Compound & Space group & System & Method & Remark & Result \\
\hline
V2Ru2Ga & Cmcm & (001) surface, 8.3 Å film & MS-PBEl & - & density of electronic states g(E) within roughly 0.2 eV on either side of the Fermi level 0.794 states/eV per atom \\
orthorhombic Al$_{2}$GaPAs$_{2}$(001) surface & Immm, no. 71 & 5.7 Å slab & PBEsol & - & density of electronic states g(E) within roughly 0.2 eV on either side of the Fermi level 0.514 states/eV per atom \\
orthorhombic Ta$_{2}$TlRb$_{3}$S$_{2}$Br$_{10}$ & Pmm2, no. 25 & - & r²SCAN & - & mean Rb–neighbor distance (12 nearest neighbors) 3.725 angstrom \\
stannite copper cadmium germanium sulfide & - & - & PBEsol & - & hole eff. mass (directional harmonic avg.) 0.211 m0; median energy of optical transitions 3.811 eV \\
triclinic W$_{2}$La$_{2}$O$_{9}$ & - & $\mathrm{Ge_{W}}$ (5-fold site), 1 out of 4 & HSE06 & - & calculated max. energy gap near E$_{F}$ 2.262 eV; calculated highest occupied to lowest unoccupied eigenvalue gap 2.061 eV; net spin magnetic moment per cell 2 μB; maximum atom-resolved spin moment 0.630 μB \\
monoclinic Pt$_{5}$Ta(010) surface & C2/m, no. 12 & 7.8 Å slab & mBEEF & doubtful: it includes the strain energy of another functional's geometry & surface energy 2.39 J/m2 \\
orthorhombic Pd$_{5}$Mo(010) surface & Cmmm, no. 65 & 11.6 Å slab & PBEsol & - & electron work function 4.73 eV \\
MgB2C2 & Pnnm & (001) surface, 9.7 Å film & HSE06 & - & calculated min. direct gap 2.127 eV \\
orthorhombic MnCrSb$_{2}$O$_{8}$(010) surface & Cmmm, no. 65 & 9.9 Å slab & HSE06 & not the ground state & maximum atom-resolved spin moment 3.540 μB \\
orthorhombic ZnCa$_{3}$(010) surface & Pnma, no. 62 & 5.0 Å slab & r2SCAN+rVV10 & - & electron work function 2.59 eV \\
MnAu2Ag & I-4m2 & (100) surface, 4.0 Å film & LDA & - & surface energy 1.78 J/m2 \\
perovskite KVF3 & Pm-3m & Ba substituting for K, 1 in 8 & TM & not the ground state; doubtful: the moment doesn't fit the electron count, so bands are partly filled on this k-mesh & net spin magnetic moment per cell 24.48 μB; maximum atom-resolved spin moment 2.678 μB \\
Bi$_{2}$NiF$_{8}$ & - & $\mathrm{Sn_{Bi}}$ in a sheet, 1 out of 6 & LDA+U & not the ground state & calculated max. energy gap near E$_{F}$ 1.949 eV; calculated highest occupied to lowest unoccupied eigenvalue gap 0.391 eV \\
hexagonal BiPtBa & P$\bar{6}$m2, no. 187 & $\mathrm{H_{i}}^{0}$, 24-atom supercell, referenced to the pure elements & PET-MAD-S 1.6 (machine-learned potential) & - & E$_{f}$ -0.10 eV \\
Zr5AlSn3 & P63/mcm & Pb substituting for Al, 1 in 4 & AM05 & - & density of electronic states g(E) within roughly 0.4 eV on either side of the Fermi level 0.660 states/eV per atom \\
tetragonal InAu$_{2}$Mg$_{7}$ & I4/mmm, no. 139 & $\mathrm{Mg_{Au}}^{0}$, 50-atom supercell, referenced to the pure elements & AM05 & doubtful: it includes the strain energy of another functional's geometry & E$_{f}$ 2.13 eV \\
Fe3SnGe & R-3m & - & PET-OMat-S (machine-learned potential) & - & elastic constant C$_{44}$ 48.53 GPa; Poisson's ratio ν$_{H}$ in the Hill approximation 0.280; polycrystalline P-wave velocity 4.765 km/s; transverse elastic wave velocity in the polycrystal 2.633 km/s; elastic Debye temperature θ$_{D}$ 353.5 K \\
cubic VK$_{2}$Br$_{6}$ & Fm$\bar{3}$m, no. 225 & - & PBEsol & - & volume per atom 29.1 Å^3/atom \\
monoclinic ordered Mg$_{0.125}$Zn$_{0.875}$O & C2, no. 5 & $\mathrm{V_{Zn}}^{0}$ (site 1 of 4), 32-atom supercell & HSE06 & - & net spin magnetic moment per cell 2 μB; maximum atom-resolved spin moment 0.598 μB \\
tetragonal Ga$_{2}$Zn$_{2}$Sc & I4/mmm, no. 139 & $\mathrm{Si_{Ga}}$, 1 out of 10 & PBEsol & - & substitution energy E$_{sub}$ 0.08 eV \\
Mg12FePd11In4 & C2/m & - & r²SCAN & - & density of electronic states g(E) within roughly 0.4 eV on either side of the Fermi level 0.362 states/eV per atom; spin polarization near the Fermi level -4.50 %; maximum atom-resolved spin moment 2.838 μB \\
triclinic ordered InAs$_{0.375}$Sb$_{0.625}$ & P$\bar{1}$, no. 2 & $\mathrm{Te_{Sb}}$ (site 3 of 3), Te doping level: 10% & PBEsol & - & density of electronic states g(E) within roughly 0.4 eV on either side of the Fermi level 0.517 states/eV per atom \\
1T-vanadium diselenide & P$\bar{3}$m1, no. 164 & $\mathrm{Sb_{Se}}$, 1 out of 18 & N12 & - & density of electronic states g(E) within roughly 0.4 eV on either side of the Fermi level 0.746 states/eV per atom; spin polarization near the Fermi level 5.27 %; net spin magnetic moment per cell 4.447 μB; maximum atom-resolved spin moment 0.911 μB \\
monoclinic Cd$_{8}$O$_{2}$SeS$_{5}$ & Pm, no. 6 & - & HSE06 & - & ΔH$_{mix}$ relative to Cd$_{4}$OS$_{3}$ (Pmn21) and Cd$_{4}$OSe$_{3}$ (Pmn21) 0.277 meV/atom \\
trigonal ordered Cd$_{0.125}$Zn$_{0.875}$O & P3m1, no. 156 & $\mathrm{V_{O}}^{0}$ (site 5 of 8), 64-atom supercell & r²SCAN & - & calculated max. energy gap near E$_{F}$ 0.986 eV; calculated highest occupied to lowest unoccupied eigenvalue gap 0.986 eV \\
orthorhombic VCs$_{3}$O$_{2}$S$_{2}$ & Imm2, no. 44 & - & r²SCAN & doubtful: it relaxed to a cell whose proportions differ from the given one's by over 8% & volume per atom 31.9 Å^3/atom \\
tetragonal Nb$_{5}$S$_{2}$(110) surface & I4/mmm, no. 139 & 9.5 Å slab & PBEsol & - & electron work function 4.17 eV \\
trigonal ordered AlAs$_{0.25}$Sb$_{0.75}$(11$\bar{2}$0) surface & P3m1, no. 156 & 8.5 Å slab & HSEsol & - & calculated min. direct gap 1.888 eV \\
hexagonal AlPtU(10$\bar{1}$0) surface & P$\bar{6}$2m, no. 189 & 5.9 Å slab & LDA & - & density of electronic states g(E) within roughly 0.2 eV on either side of the Fermi level 3.006 states/eV per atom; spin polarization near the Fermi level 66.99 %; maximum atom-resolved spin moment 2.246 μB \\
orthorhombic Ti$_{3}$GeN & Cmcm, no. 63 & $\mathrm{C_{i}}^{0}$, 30-atom supercell, referenced to the pure elements & HSE06 & doubtful: it includes the strain energy of another functional's geometry & E$_{f}$ 1.66 eV \\
chalcopyrite zinc silicon phosphide & - & $\mathrm{Pt_{Si}}$, 1 out of 10 & PET-OMat-S (machine-learned potential) & - & substitution energy E$_{sub}$ 1.54 eV \\
orthorhombic indium bismuthide (InBi) & Pmmn, no. 59 & (010) facet, 11.3 Å slab & r²SCAN & doubtful: it includes the strain energy of another functional's geometry & surface energy 0.37 J/m2 \\